Calculations on trigonal ScAsS (space group P3m1, no. 156) (spin-orbit: if heavy) with r2SCAN with the coupling to phonons yield an electronic heat capacity coefficient calculated with r2SCAN, after any correction for spin-orbit interaction of 2.03 mJ/(mol K²).